According to AM05, a nanosheet of VSe2 has a vacuum work function of 5.02 eV.
At the MACE-MPA-0 (machine-learned potential) level, LaYFe2O6 (space group R32) (remark: without LO-TO splitting) shows a maximum zone-center phonon frequency (no LO-TO splitting) of 553 1/cm.
According to vdW-DF2, HfWC (space group P3m1, trigonal) has an elastic stiffness constant C13 of 124.0 GPa, an elastic stiffness constant C33 of 419.3 GPa, an elastic stiffness constant C44 of 101.5 GPa, a VRH Poisson's ratio of 0.285, a polycrystalline longitudinal sound velocity of 5.077 km/s and a vt (polycrystal) of 2.783 km/s.
At the DFT (PBEsol) level, Na2NiAlF7 (space group Imma, orthorhombic) (remark: doubtful) shows a hole eff. mass (directional harmonic avg.) of 8.166 m0.
According to DFT (PBEsol), TiRuIrAl (space group P4mm, tetragonal) (uniaxial strain ε = -1.5% along [001]) has a softest optical mode frequency at q = 0 (negative if unstable) of 147.1 1/cm.
At the DFT (PBEsol) level, Ba6VSiO10 (space group I-42m, tetragonal) shows a calculated band gap of 0.00 eV.
At the PBE+U level, Gd2Fe17C3 (space group R-3m) shows an a-axis length of 8.650 Å and a c lattice constant of 12.49 Å.
According to r2SCAN meta-GGA, CoCu (space group C2/m) (C2/m order) has a net spin moment of 0.90 μB/atom.
According to DFT (PBE), KYS2 (space group R-3m, rhombohedral) has a formation enthalpy of -1.92 eV/atom.
At the DFT (PBEsol) level, ordered GaP0.5As0.5 (space group P-4m2, tetragonal) (-0.5% biaxial strain parallel to (100)) shows an effective mass of electrons of 0.07 m0.
According to DFT (PBE), zinc-blende GaP (space group F-43m) has a mean electronic dielectric constant ε∞ of 10.74, a polarization-averaged long-wavelength refractive index of 3.277 and a ne − no of 0.000. Experiment gives GaP (F-43m) an electronic permittivity of 8.8 (cubic) and a refractive index of 3.37 (sphalerite).
According to PET-MAD-S 1.6 (machine-learned potential), GaInB2N4 (space group P4/mmm) has a formation enthalpy of 0.81 eV/atom.